Simulation summary

r²SCAN run on AlAg3La2 (Cm, monoclinic) finished: mean distance from the Al site to its 10 nearest neighbours = 3.116 Å